Calculated properties

With a search for hops corrected in HSE06 (with a learned potential, which alone relaxed some or all structures), we obtain for spinel Ga2ZnO4 (remark: here with no correction for the supercell's size) a migration barrier for interstitial Cu along the easiest path, by HSE06 of 0.224 eV.
Calculations on Sr2AuP in P21/m with r2SCAN+rVV10 yield a shear modulus of 26 GPa and a Young's modulus of 66 GPa.
With r2SCAN+rVV10, we obtain for Al2Co3B2 in Cmmm a largest atomic moment of 0.83 μB, a magnetisation of 0.38 T, a size of the spin polarisation at Fermi level of 6 % and a lead of parallel spins over the best other order of 22 meV per magnetic atom.
Calculations on the (411) face of SnMg8 in I4/mmm with r2SCAN yield a surface energy of 0.66 J/m2.
With r2SCAN+rVV10, we obtain for Nb2CaO4 in Pbcm a calculated band gap of 1.50 eV.
Calculations on In32Sc15LaO72 in P3 with HSE06 yield a calculated band gap with spin-orbit coupling of 3.92 eV.
With r2SCAN, we obtain for the (110) surface of Mg5SeS4 in I4/mmm a surface energy of 0.44 J/m2.
With r2SCAN+rVV10, we obtain for GdZnAlGe2 in P3m1 a bulk modulus of 80 GPa.
Calculations on BiMgSb in P4/nmm with r2SCAN+rVV10 yield a volume of 29.2 Å³/atom.
With r2SCAN, we obtain for ZnCdHg2S4 in I-42m an electronic permittivity by r2SCAN of 7.19.
Calculations on RhCu16Y7O32 in C2 with r2SCAN+U yield a magnetic moment of 0.14 μB/atom.
Calculations on the (102) face of BeZn3O4 in I-42m with r2SCAN yield an ionization potential of 6.35 eV.